First-principles data

Na3CuSn2S6 (P63) by r²SCAN, of the electrons alone, at long wavelengths => n 2.544, birefringence 0.568
NaTa2O5 (Cmmm) by r²SCAN+rVV10 => lowest principal plasma energy 2.82 eV, flat-surface solar absorptance 56 %, −ε′/ε″ (633 nm) 0.00, reflectance at 633 nm 38 %
SrCa2Sb2 (P-3m1) by r²SCAN+rVV10 => volume per atom 35.9 A^3/atom
2H-LiTaSe2 (P63/mmc), carriers: electrons by PBEsol, with HSE06's band energies => μe (best axis, full e–ph matrix elements) 200 cm²/Vs, basal-plane electron mobility (tetragonal, trigonal or hexagonal crystal) 160 cm²/Vs, electron mobility along [001] (tetragonal) or [0001] (trigonal or hexagonal) 200 cm²/Vs, μw (n-type) 320 cm²/Vs, electron momentum scattering time 46 fs, abs(S) at ne = 10¹⁸ cm⁻³ (same model) 490 μV K⁻¹
NaBCl4 (I-42m) by r²SCAN, of the electrons alone, at long wavelengths => n 1.595, birefringence 0.013
CsBF4 (I41/amd) by DFT-r2SCAN (remark: without LO-TO splitting) => maximum zone-center phonon frequency (no LO-TO splitting) 1083 cm-1
KGe5As5P2 (Pmc21) by r²SCAN+rVV10 => volume per atom 27.8 A^3/atom
KAgBeF4 (I-4) by DFT-HSE06 => theoretical VBM–CBM gap 4.81 eV
La3PbH (Pm-3m) by linear response in PBEsol => dimensionless e-ph coupling constant 1.67
BaTh2Sb4Te2 (I4/mmm) by r²SCAN+rVV10, from the optical spectrum => ωp,intra 4.64 eV
LiI3 (P-62m) by r²SCAN+D4 => E_form -0.58 eV/atom
OsIrAl2 (Fm-3m) by DFT-r2SCAN => r2SCAN plasma frequency 7.12 eV, line resistivity at 8 nm linewidth and 300 K (square cross-section, r2SCAN) 12.2 micro-ohm cm, phonon-limited resistivity at 77 K from the Ziman formula (r2SCAN) 0.68 micro-ohm cm, temperature coefficient of the phonon-limited resistivity at 300 K in r2SCAN 0.38 % per K, Drude relaxation time at 300 K (r2SCAN) 19.9 fs, ρ_max/ρ_min over crystal directions in r2SCAN 1
Li7Ag2As3 (I-4m2) by DD-r²SCANH with spin-orbit coupling => theoretical VBM–CBM gap 1.19 eV
Bi2Sb2SI2 (C2/m) by r²SCAN+D4 => crystal density 6.26 g/cm3
Ba2CaNbO5(OH) (Cm) by an optimally tuned hybrid (PBE-based) => SR exact-exchange weight from optimal tuning 22.8 %, Wannier spread Ω of the orbital used for tuning 1.46 Å²
RbBiTi2O6 (R3m) by DFT-HSE06 => theoretical min. direct gap 4.15 eV
KCuH2 (R-3m) by DFT-HSE06 => theoretical min. direct gap 3.43 eV
AgAuBr2 (Pccm) by HSE06+D3 => theoretical VBM–CBM gap 2.40 eV
LaCo3O6 (C2/m) by r²SCAN+U => elastic shear modulus 81 GPa, Young's modulus E 208 GPa
BiSb3O6 (P1) by r²SCAN, of the electrons alone => birefringence 0.248, n 2.219
Mg2PdO4 (Imma) by DFT-r2SCAN => proportion of κL due to wave-like phonon tunnelling at 300 K (Boltzmann equation, r2SCAN) 1 %, r2SCAN anisotropy ratio (max/min) of the lattice thermal conductivity κL at 300 K 1.7, smallest principal value of the lattice thermal conductivity tensor at 300 K calculated with the r²SCAN functional 31.13 W m⁻¹ K⁻¹, mean relative phonon linewidth at 300 K (r2SCAN) 0.6 %, κL along the highest-κ direction at 300 K (r2SCAN, BTE) 54.15 W m⁻¹ K⁻¹, Λ50 at 300 K (phonon BTE, r2SCAN) 140.0 nm
LiMoO2(PO4) (P1) by TASK => theoretical TASK lowest direct band gap minus fundamental band gap 0.01 eV
BaHg (Pm-3m) by DFT-PBE => crystal density 7.55 g/cm3, E_hull (compound itself excluded from the hull) -89 meV per atom, energy of cohesion 1.58 eV/atom, DOS(EF) 0.71 per eV per atom
NaSn2 (P6/mmm) by DFT-PBEsol => ω_log 8.3 meV, λL (clean limit) 43 nm, superconducting coherence length in the clean limit 341 nm, superconducting gap variation over the Fermi surface 35 %, electron–phonon coupling constant times mean square phonon energy 71 meV²